crystal  space group  case  functional  remark  result
Ir<sub>3</sub>RhAl<sub>4</sub>  #139  substitutional germanium impurity at the aluminum site, on 1 of 16 sublattice sites  DFT-PBEsol  -  D(E) averaged from about 0.4 eV below to about 0.4 eV above E<sub>F</sub> 0.408 states/eV per atom
ScCuSnSe2Te  Cmcm  Tl substituting for Sn, 1 in 6  BEEF-vdW  -  D(E) averaged from about 0.4 eV below to about 0.4 eV above E<sub>F</sub> 0.168 states/eV per atom
LaIrSiN  P4/nmm  Bi substituting for Ir, 1 in 8  DFT-r2SCAN  -  D(E) averaged from about 0.4 eV below to about 0.4 eV above E<sub>F</sub> 0.334 states/eV per atom
Cu<sub>2</sub>PbTe<sub>3</sub>  #8  -  DFT-HSE06  -  D(E) averaged from about 0.4 eV below to about 0.4 eV above E<sub>F</sub> 0.338 states/eV per atom
GeSi<sub>4</sub>C<sub>2</sub>  #8  substitutional tin impurity at the silicon site (site 5 of 8), on 1 of 24 sublattice sites  DFT-r2SCAN  -  D(E) averaged from about 0.4 eV below to about 0.4 eV above E<sub>F</sub> 0.179 states/eV per atom
Fe<sub>6</sub>IrGa  #166  -  DFT (LDA)  -  D(E) averaged from about 0.4 eV below to about 0.4 eV above E<sub>F</sub> 0.924 states/eV per atom; electron spin polarization in an energy window around E<sub>F</sub> -18.72 %; largest atomic spin magnetic moment 2.411 μ_B
Zr3In  P63/mmc  Tl substituting for In (site 2 of 2), 1 in 8  SOGGA11  -  D(E) averaged from about 0.4 eV below to about 0.4 eV above E<sub>F</sub> 0.971 states/eV per atom
VAgAl<sub>2</sub>  #123  neutral silver on the vanadium site, 32-atom host supercell  DFT-HSE06  -  D(E) averaged from about 0.4 eV below to about 0.4 eV above E<sub>F</sub> 0.278 states/eV per atom
Ca<sub>3</sub>Mg<sub>4</sub>  #176  neutral calcium vacancy, 28-atom host supercell  DFT-PBEsol  -  D(E) averaged from about 0.4 eV below to about 0.4 eV above E<sub>F</sub> 0.792 states/eV per atom
Ru<sub>4</sub>Rh<sub>3</sub>Co<sub>5</sub>  #156  -  vdW-DF-cx  doubtful  D(E) averaged from about 0.4 eV below to about 0.4 eV above E<sub>F</sub> 1.249 states/eV per atom; electron spin polarization in an energy window around E<sub>F</sub> -2.10 %; largest atomic spin magnetic moment 1.666 μ_B
Hf<sub>2</sub>Ti<sub>5</sub>N<sub>7</sub>  #166  substitutional oxygen impurity at the nitrogen site (site 1 of 4), x_O = 14.3%  MS-B86bl  -  D(E) averaged from about 0.4 eV below to about 0.4 eV above E<sub>F</sub> 0.391 states/eV per atom
Fe<sub>11</sub>Si<sub>5</sub>  #221  substitutional vanadium impurity at the silicon site (site 1 of 3), x_V = 20%  DFT-r2SCAN  doubtful  D(E) averaged from about 0.4 eV below to about 0.4 eV above E<sub>F</sub> 0.757 states/eV per atom; electron spin polarization in an energy window around E<sub>F</sub> -30.52 %; net spin magnetisation per cell 20.63 μ_B; largest atomic spin magnetic moment 2.690 μ_B
CaPd<sub>2</sub>GaGe  #129  neutral germanium on the palladium site (4-fold site), 30-atom host supercell  r2SCAN+SOC  -  D(E) averaged from about 0.4 eV below to about 0.4 eV above E<sub>F</sub> 0.459 states/eV per atom
TiMoSe2Te2  P3m1  I substituting for Te (next to 3 Mo), 25% I  LDA+SOC  -  D(E) averaged from about 0.4 eV below to about 0.4 eV above E<sub>F</sub> 0.681 states/eV per atom
CuAsSe  #62  -  DFT-PBEsol  -  D(E) averaged from about 0.4 eV below to about 0.4 eV above E<sub>F</sub> 0.163 states/eV per atom
PtCu3  C2/m  neutral Cu vacancy (site 3 of 3), 32-atom cell  SOGGA  -  D(E) averaged from about 0.4 eV below to about 0.4 eV above E<sub>F</sub> 0.376 states/eV per atom